First-principles data

gaseous ZrCl(NMe2)2⁺, singlet, cation of: chlorobis(dimethylamido)zirconium by ωB97X-D3(BJ) -> Zr-Cl internuclear distance 2.335 Å, r(Zr-N) (center to ligand) 1.959 Å, Cl–Zr–N interatomic angle 118 degrees, N-Zr-N bond angle 118 degrees
gaseous ZrClBr⁺, doublet, cation of: bromochlorozirconium by ωB97X-D3(BJ) -> Zr-Cl internuclear distance 2.249 Å, Zr-Br internuclear distance 2.390 Å, Br–Zr–Cl interatomic angle 112 degrees